Computed values

K3Sr16Sm5SbAsS22 (Cm) by r2SCAN+rVV10 (remark: 4f levels left out) => calculated E_gap 1.52 eV
Al4SiCN4 (R3m) by r²SCAN => mass per unit volume 3.26 g cm⁻³, atomisation energy per atom 5.92 eV atom⁻¹
GaVO4 (P-1) by HSE06 => calculated E_gap 4.82 eV
W4MoCrZn6Al12 (Pm) by r2SCAN+rVV10 => mass per unit volume 7.71 g cm⁻³, formation energy ΔE_cp relative to the most competing phases 26 meV per atom, atomisation energy per atom 4.25 eV atom⁻¹, N(E_F) 0.07 per eV per atom
K2NaY2(AsO4)3 (I41/acd) by HSE06 => calculated minimum direct band gap 5.51 eV, calculated band gap including spin-orbit coupling 5.51 eV, mass per unit volume 4.01 g cm⁻³, formation energy ΔE_cp relative to the most competing phases 24 meV per atom
Nb2ReRuAu2 (Pmma) by PBEsol => mass per unit volume 14.85 g cm⁻³, formation energy ΔE_cp relative to the most competing phases 65 meV per atom, N(E_F) 0.41 per eV per atom
HfNb4O8 (Cmce) by r²SCAN => mass per unit volume 7.07 g cm⁻³, atomisation energy per atom 7.05 eV atom⁻¹
MgCdS2 (Pna21), (010) surface by r2SCAN+rVV10 => E_surf 0.65 J/m2
Ti2VSnC2Sb (P3m1) by r²SCAN => volume 16.0 Å³/atom
LiCuAl2S4 (Pmn21) by r²SCAN => B_0 66 GPa
Ta4NiRuC (F-43m), (100) surface by r²SCAN => vacuum work function 3.49 eV
Zr5Cd2PbB8 (P3m1) by r²SCAN => mass per unit volume 7.40 g cm⁻³, atomisation energy per atom 5.94 eV atom⁻¹, N(E_F) 0.208 per eV per atom
ZnGaON (R3m) by HSE06 => calculated minimum direct band gap 2.52 eV, calculated band gap including spin-orbit coupling 2.51 eV
LiY3SiS7 (P63) by r²SCAN => total magnetic moment per atom 0.00 μB/atom
ZrOsTe (F-43m) by r²SCAN => calculated minimum direct band gap 0.61 eV
Ti2V2GaAlC2 (P-6m2) by r²SCAN => elastic shear modulus 123 GPa, Young's modulus 297 GPa
NbO(AsO4) (P4/n) by r²SCAN => volume 12.6 Å³/atom
TaIrAs (Pnma) by r²SCAN => mass per unit volume 15.93 g cm⁻³, formation energy ΔE_cp relative to the most competing phases 356 meV per atom, atomisation energy per atom 6.30 eV atom⁻¹, N(E_F) 0.50 per eV per atom
Cs2Pt2In (C2/m) by r2SCAN+rVV10 => mass per unit volume 5.78 g cm⁻³, atomisation energy per atom 3.48 eV atom⁻¹
Lu15AgBi16O48 (P1) by r2SCANh => ΔE_f -2.39 eV atom⁻¹
Mg6Hf13N19 (R-3) by r²SCAN => B_0 234 GPa
CuTh2Nb3O12 (C2/c) by HSE06 => calculated E_gap 2.67 eV
SnAs (Pbam) by r2SCANh => calculated minimum direct band gap 1.79 eV, mass per unit volume 4.76 g cm⁻³, formation energy ΔE_cp relative to the most competing phases 8 meV per atom
Ti2Au2C (P-3m1) by r²SCAN => elastic shear modulus 53 GPa, Young's modulus 141 GPa
RuSi2 (C2/m) by r²SCAN => calculated E_gap 0.00 eV
Dy2O2Se (P-3m1) by r²SCAN => B_0 123 GPa
BaO (F-43m), (210) surface by r²SCAN => E_surf 0.66 J/m2
Rh2Ir2Cu (P-3m1) by r²SCAN => mass per unit volume 15.96 g cm⁻³, formation energy ΔE_cp relative to the most competing phases 80 meV per atom, atomisation energy per atom 5.75 eV atom⁻¹, N(E_F) 1.19 per eV per atom
Al2TaS6 (P-31m) by r2SCAN+D4 => mass per unit volume 4.06 g cm⁻³, formation energy ΔE_cp relative to the most competing phases 156 meV per atom, N(E_F) 0.45 per eV per atom
Sn(AsO4)(OH)·H2O (P-1) by r²SCAN => B_0 48 GPa
CsLaTe2 (Pmmn) by r2SCAN+rVV10 => mass per unit volume 5.13 g cm⁻³, formation energy ΔE_cp relative to the most competing phases 63 meV per atom, atomisation energy per atom 4.20 eV atom⁻¹
Ti4Co9Al3 (Pm-3m) by r²SCAN => volume 12.3 Å³/atom